Computed values

1. Ca$_{2}$CuSe$_{3}$ (calcium copper selenide) (P6$_{3}$/mcm): DFT (r2SCAN) calculated E$_{g}$ 0.00 eV
2. LuVBi$_{2}$ intermetallic (P4/nmm): r²SCAN+rVV10 crystallographic density D$_{x}$ 9.15 g/cm3, energy relative to the most stable decomposition products 306 meV per atom, E$_{coh}$ per atom 3.83 eV per atom, electronic density of states at the Fermi level N(E$_{F}$) 0.70 per eV per atom
3. magnesite (MgCO$_{3}$) (R$\bar{3}$c): the RPA on formation and cohesion (on r²SCAN's orbitals) random-phase-approximation (RPA) formation energy -2.24 eV per atom, cohesive energy E$_{coh}$ from ACFDT-RPA 5.41 eV per atom; vs experiment: formation enthalpy -266 kcal/mol (298 K), cohesive energy 5.648 eV per atom
4. Na3SrCrW2ReO12 (P1): r²SCAN+U net magnetization per magnetic atom after relaxation of the spin directions 0.00 μ_B